Calculated properties

Crystal & Symmetry & Case & Functional & Remark & Result \\
\hline
InTi2Hf & P4/mmm, #123 & neutral O_i center, relative to the pure elements, supercell of 32 atoms & OFR2 & doubtful: it includes the strain energy of another functional's geometry & formation energy -5.37 eV \\
PbK2SSe(010) surface & P2_1/m, #11 & t_film = 10.8 Å & HISS & - & ionization energy 4.54 eV \\
B3N2P & C222, #21 & C_N center (site 3 of 3), 1 of 8 replaced & r2SCAN+D4 & - & theoretical widest gap near the Fermi level 0.855 eV; theoretical gap between filled and empty levels 0.000 eV \\
CaYAuGe & F-43m & (110) surface, 10.1 Å film & DFT (LDA) & - & work function 3.10 eV \\
GaCoRuV(110) surface & F-43m, #216 & t_film = 4.1 Å & WC & - & net magnetic moment 0.00 μB/atom \\
Co3Pd5Ni2 & P3m1 & Rh substituting for Co (site 2 of 3), 16.7% Rh & DFT-HSE06 & doubtful: the cells may be in different spin or electronic states, so their differences needn't come from the stated change & density of states within about 0.4 eV of the Fermi level 0.493 states/eV per atom; spin polarisation near the Fermi level -46.45 %; net spin moment of the cell 17.37 μB \\
ordered W0.5Mo0.5AlN2(11-20) surface & P3m1, #156 & t_film = 4.5 Å & HISS & - & theoretical band gap 0.74 eV \\
InZnAsSe & R3m, #160 & - & DFT-PBEsol & - & shear modulus (Hill average) 25.93 GPa; Young's modulus (Hill average) 67.65 GPa; elastic constant C11 97.61 GPa; elastic constant C12 40.28 GPa; elastic constant C13 34.27 GPa; elastic constant C33 105.7 GPa \\